{"formula": "interstitial oxygen near the GeO₂/Ge(001) heterointerface", "case": "distance to interface 1 = 0.6 Å, in a-GeO₂, CN(Ge) = 2 at q = 0, CN(Ge) = 2 at q = -2", "xc": "HSE06 hybrid DFT", "remark": "one site in one model; shallow levels aren't counted; the defect moves or rebonds away from this site", "thermodynamically stable charge state across the entire band gap of Ge [e]": 0.00}
{"formula": "monoclinic ZrO2", "sg": "P21/c", "case": "Cr on Zr's site, charge +1, spin 1/2, about C1 symmetry, nucleus: Zr with 7 O at 2.06 to 2.31 Å, 3.33 Å from the atom with the most spin", "xc": "DD-PBE0 on HSE06 geometries", "Voronoi atomic spin population ρ [electrons]": 0.003}
{"formula": "Sb-substituted α-Ga₂O₃ (R-3c, 1.56% Sb on the Ga site, 6.5×10²⁰ cm⁻³)", "case": "neutral dopants in a periodic supercell, undoped r2SCAN lattice parameters, without SOC", "xc": "LAK on r2SCAN geometries", "remark": "not checked against measurements", "calculated centre of gravity of the impurity band in the band gap above the top of the valence band [eV]": 2.68, "calculated lowest energy of the dopant-induced band in the gap, referenced to the top of the valence band [eV]": 2.61, "calculated top of the impurity band in the band gap, measured from the valence band maximum [eV]": 2.70, "electron occupancy of the impurity band in the bandgap [%]": 100, "Sb contribution to the impurity band in the band gap [%]": 36, "fraction of the in-gap impurity band localized on the nearest neighbors of Sb [%]": 52}
{"formula": "individual Na atom on the (111) surface of Cu", "xc": "transition-state theory on PBEsol with r2SCAN+rVV10's prefactor", "remark": "the same calculation in r2SCAN+rVV10 missed its lab check on barriers; a barrier under about 0.01 eV isn't resolved; only a scale, as the barrier is under 3 kT", "single-path hopping rate in the most favorable direction at 25 °C [s⁻¹]": 7e+11, "single-path hopping rate in the most favorable direction at 100 °C [s⁻¹]": 7.3e+11, "single-path hopping rate in the most favorable direction at 250 °C [s⁻¹]": 7.7e+11, "single-path hopping rate in the most favorable direction at 400 °C [s⁻¹]": 8e+11}
{"formula": "reaction SiH₂I₂* → SiH₂I* + I* on Si-terminated tetragonal WSi₂(112) precovered with 4.8 CH₃ per nm²", "case": "surface cell area 1.24 nm²", "xc": "harmonic transition-state theory on rev-vdW-DF2", "remark": "this method missed its lab check on clean surfaces' barriers; the barrier may be too high, as the path starts above the reactants' lowest state; the surface itself rearranges; the layer rearranges into a higher form than its reference, and a lower one may exist", "log10 of the forward rate constant in s⁻¹ at 200 °C": -0.9, "log10 of the forward rate constant in s⁻¹ at 300 °C": 1.3, "log10 of the forward rate constant in s⁻¹ at 400 °C": 2.9, "log10 of the probability of reaction per impinging gas molecule at 300 °C, provided the layer does not block it": -13.0}
{"formula": "SiH₂Cl₂ on F-passivated α-Al₂O₃(0001) with 5.1 terminal and 5.1 bridging F per nm²", "case": "adsorbed without dissociation, 0.73/nm²", "xc": "RPBE-D3//r2SCAN+rVV10", "remark": "not checked against measurements; at best metastable, as a reacted form is lower in r2SCAN+rVV10", "adsorption energy (negative if bound) [eV]": -0.26}
{"formula": "rhombohedral BaTiO3", "sg": "R3m", "case": "Zr on Ti's site", "xc": "r2SCAN with HSE06 band edges", "only stable charge state [e]": 0.00}
{"formula": "amorphous phase of In-Ga-Zn-O with 2:3:1 cation stoichiometry", "case": "Zn atom (bonded to 5 O; 3.09 Å from the defect) at an O vacancy holding one H (charge -1; as H on metal; the missing O was bonded to 1 In, 2 Ga and 1 Zn; nearest metals Zn at 1.6 Å, Ga at 2.0 Å, Ga at 2.1 Å, In at 2.5 Å and Ga at 2.9 Å)", "xc": "r2SCAN meta-GGA", "remark": "not checked against measurements; a learned potential made the glass; it may ionize in a larger cell; metals trap two of the electrons, and in HSE06 such forms are almost never as stable as charge +1; without the cell's charged background, about 0.2 eV higher per unit of positive charge; with the core hole its sign may differ", "Zn 1s BE shift (initial state only) vs. mean Zn BE of the defect-free film [eV]": 0.40, "initial-state Zn 1s core-level shift (CLS) from the same atom's binding energy in the pristine structure [eV]": -0.19}
{"formula": "amorphous SiOCN with 11% H (modelled as Si40O40N18C10H14)", "case": "reaction Si-N + CH3OH → Si-OCH3 + H-N of one molecule with one Si-N bond, at one 1.74 Å bond picked as typical, with the attacked Si bonded to 2 O and 2 N, and the leaving N to 3 Si at angles of 107° and 124° to the bond, with the molecule beside it, before it reacts", "xc": "r2SCAN+rVV10", "remark": "the glass is a bond-switching model", "internuclear distance r between the attacked silicon and the leaving nitrogen [angstrom]": 1.75, "Si(attacked)–O(molecule) distance [angstrom]": 5.74, "distance of the transferred hydrogen atom from the molecule's oxygen atom [angstrom]": 0.97, "r(leaving N···transferred H) [angstrom]": 4.34}
{"formula": "hexagonal La₂O₃", "case": "Fe incorporated on the La sublattice, charge +1, spin 3, about Cs symmetry, nucleus: La with 7 O at 2.33 to 2.71 Å, 3.38 Å from the atom with the most spin", "xc": "r2SCAN on HSE06 geometries", "Voronoi atomic spin population ρ [electrons]": 0.001}
{"formula": "reaction N2H4* → 2 NH2* on Ru(0001) precovered with 1.3 chd per nm²", "case": "1.59 nm² cell, chd: 1,3-cyclohexadiene", "xc": "harmonic transition-state theory on RPBE//rev-vdW-DF2", "remark": "the search may have missed a lower arrangement of the layer; any barrier to entering the layer is left out", "log10 of the probability of reaction per impinging gas molecule at 300 °C, provided the layer does not block it": -3.2}
{"formula": "the reaction AlClI2* → AlI2* + Cl* on Al/Co-terminated CoAl(110) precovered with 6.6 Cl per nm²", "case": "0.91 nm² cell", "xc": "harmonic transition-state theory on optB88-vdW//rev-vdW-DF2", "remark": "the same calculation in rev-vdW-DF2 missed its lab check on clean surfaces' barriers; the layer rearranges into a higher form than its reference, and a lower one may exist; the program warned about an electronic state; no saddle was found on the path; may be too fast, as any rise to the separated fragments isn't counted", "log10 of the forward rate constant in s⁻¹ at 200 °C": 6.4, "log10 of the forward rate constant in s⁻¹ at 300 °C": 7.7, "log10 of the forward rate constant in s⁻¹ at 400 °C": 8.6}
{"formula": "the aqueous cleavage of the Zr-N bond of ZrF3-NH2 (a cluster model of the oxidised surface of a nitride of Zr) by OH⁻", "case": "3 further explicit waters, etchant at 1 mol/L, hydrolysis", "xc": "LC-ωPBE-D3(BJ)/SMD//B3LYP-D4", "remark": "this method missed its lab check; the change with temperature is unreliable; the metal has fewer neighbors than in many solids, so may react far more easily than its film; the metal may hold too few waters; ωB97M-V's barriers on metals are below measured ones", "log10 of the Eyring rate constant per bond (s⁻¹) at 80 °C and 1 M etchant": 5.3}
{"formula": "reaction SiC(CH3)(CHC(CH3)(O))(O)* → acac* + Si* on Rh(100)", "case": "acac: acetylacetonate", "xc": "r2SCAN+rVV10//rev-vdW-DF2", "remark": "the same calculation in rev-vdW-DF2 missed its lab check", "activation energy from the adsorbed reactant [eV]": 0.12}
{"formula": "a-LaAlO₃", "case": "one Ne atom, at one cell's bottleneck, in a ring of 2 Al, 2 La and 4 O atoms, centred 1.35 Å from the nearest atom of the undisturbed glass, closest contact Ne to O 2.32 Å", "xc": "r2SCAN+rVV10", "remark": "not checked against measurements; a learned potential made the glass; bonds of the glass change; the top is approximate, as no saddle converged", "percolation barrier for permeation through the glass, measured from the free gas [eV]": 1.96, "diffusion barrier (highest point on the lowest-barrier path through the glass, relative to the lowest-energy site) [eV]": 1.70, "change in the permeation barrier due to zero-point motion [eV]": 0.04}
{"formula": "SiCl₄(ads) → SiCl₃(ads) + Cl(ads) on C54 TiSi₂(111) (Si termination, N(CH₃)₂ precoverage 3.7 nm⁻²)", "case": "surface cell area 1.36 nm²", "xc": "rev-vdW-DF2", "remark": "this method missed its lab check on clean surfaces' barriers; the barrier may be too high, as the path starts above the reactants' lowest state", "activation energy from the adsorbed reactant [eV]": 1.17, "TS energy vs. gas-phase reactant [eV]": 0.82, "difference in gas-referenced transition-state energy between the covered and clean surfaces (covered − clean) [eV]": 0.60}
{"formula": "iridium interstitial in amorphous La₂O₃", "case": "total cell charge 0, mean over cells of the lowest-energy site", "xc": "r2SCAN+rVV10 on r2SCAN geometries", "remark": "not checked against measurements; a learned potential made the glass; charge or spin leaves the guest in some cells; the glass settled further in some cells", "incorporation energy with respect to bulk Ir [eV]": 2.04, "incorporation energy relative to an isolated Ir atom [eV]": -5.53}
{"formula": "reaction SiH₂Cl₂* → SiH₂Cl* + Cl* on Si-terminated Mo₃Si(110) precovered with 3.0 CO per nm²", "case": "surface cell area 1.35 nm²", "xc": "harmonic transition-state theory on rev-vdW-DF2", "remark": "this method missed its lab check on clean surfaces' barriers; an adsorbed state may be short-lived; it may split as it lands", "log10 of the forward rate constant in s⁻¹ at 200 °C": 9.2, "log10 of the forward rate constant in s⁻¹ at 300 °C": 9.8, "log10 of the forward rate constant in s⁻¹ at 400 °C": 10.2}
{"formula": "Sc in bcc Mo (at the Σ7 (321)[1̄11] STGB)", "case": "sitting substitutionally on Mo positions, solute excess counted as 1.08 solute atoms per nm²", "xc": "LAK + Landauer transport", "remark": "the same calculation in r2SCAN missed its lab check on pure metals' clean boundaries; may not be converged", "increase in resistance-area product over the clean boundary [fΩ m²]": 0.1, "area-specific resistance [fΩ m²]": 0.902, "mean reflection coefficient for electrons [%]": 50.8, "Landauer conductance divided by cross-sectional area [×10¹⁵ S/m²]": 0.5636}
{"formula": "monoclinic HfO₂", "sg": "P2₁/c", "case": "Tc incorporated on the Hf sublattice, charge +2, spin 1/2, about C1 symmetry, nucleus: O with 1 Tc at 2.00 Å and 3 Hf at 2.22 to 2.38 Å, 2.0 Å from the atom with the most spin", "xc": "HSE06 hybrid DFT", "¹⁷O A-tensor eigenvalue of smallest magnitude [MHz]": 4.81, "oxygen-17 hyperfine interaction tensor eigenvalue with the middle absolute value [MHz]": 10.2, "oxygen-17 hyperfine interaction tensor eigenvalue farthest from zero [MHz]": -21.3, "A_iso^core(¹⁷O) [MHz]": 4.26}
{"formula": "amorphous phase of In-Ga-Zn-O with 4:1:1 cation stoichiometry", "case": "Zn atom (bonded to 4 O; 3.86 Å from the defect) at interstitial H (charge -1; as H on metal; nearest metals Ga at 1.6 Å, Zn at 1.8 Å, In at 2.5 Å, Zn at 2.7 Å and Ga at 3.1 Å)", "xc": "LAK on r2SCAN geometries", "remark": "such values missed their lab check; a learned potential made the glass; usually not the lowest form at this charge; includes a lasting rearrangement of the glass; the sign means little, as η is near 1", "⁶⁷Zn NMR quadrupolar coupling parameter C_Q [MHz]": 25.2}
{"formula": "reaction Ir(acac)3* → Ir(CH₃C(O)CC(CH₃)O)(acac)2* + H* on Ir(211) precovered with 4.4 Al per nm²", "case": "1.82 nm² cell, acac: acetylacetonate", "xc": "rev-vdW-DF2", "C-H bond length in the transition state (breaking bond) [angstrom]": 1.46, "magnitude of the TS imaginary frequency with the slab atoms held fixed [cm^-1]": 632, "net atomic Bader charges summed over the adsorbate in the transition state [e]": -1.48, "change in forward activation energy on including zero-point energy [eV]": -0.17}
{"formula": "polar orthorhombic (Pca21) ZrO2 with Zn on 3.12% of the cation sites and compensating vacancies on 1.56% of the O sites", "case": "(111) film at +2% biaxial strain, one quasi-random Zr31ZnO63 cell, uniform polarization reversal with oxygen crossing the cation planes, through Pbcm", "xc": "DFT-LDA", "remark": "not checked against measurements", "polarization switching barrier [meV per formula unit]": 141.3, "end-point energy difference of the switching path (final minus initial) at fixed dopant arrangement [meV per formula unit]": -1.5, "½ΔP on switching, c-axis component [μC/cm2]": 69.5}
{"formula": "a bilayer of MoSiGeN4 (N-Si-N-Mo-N-Ge-N from the bottom) on MoSi2N4 in AbBcBbA CbBaBbC stacking", "case": "sites lettered from the bottom, anions in capitals, strained to a common lattice", "xc": "optB86b-vdW", "remark": "not checked against measurements", "energy relative to the AbBcBbA BaAcAaB stacking [meV per unit cell]": 42.25, "interlayer separation measured between the facing planes of atoms [angstrom]": 3.118, "out-of-plane potential difference (top minus bottom, in vacuum) [mV]": -569.3, "interlayer C-mode frequency (rigid-layer approximation) [cm^-1]": 8.8, "out-of-plane rigid-layer mode frequency [cm^-1]": 29.3}